crystal  symmetry  theory  electron effective mass m_n* (density of states) [m₀]  electron effective density of states (Nc) at 300 K [cm^-3]  energy distance from the lowest conduction band to the next [eV]  hole effective mass [m₀]  valence band DOS mass [m₀]  valence-band effective DOS at 300 K [cm^-3]
Br3CF  Pnma, orthorhombic  r2SCAN+rVV10  6.9  4.5e+20  0.00  3.6  7.1  4.7e+20